compound	symmetry	functional	bulk modulus [GPa]
XeC2O4F2	C2/m	r²SCAN+D3(BJ)	9
Pb2BiNbO6 (lead bismuth niobium oxide)	C2/m	MACE-MPA-0 (machine-learned potential)	116
Ag-Bi compound Ag4Bi	C2/m	HSE06	74
Ti3Pt3Ge2Si	Imm2	SevenNet-l3i5 (machine-learned potential)	147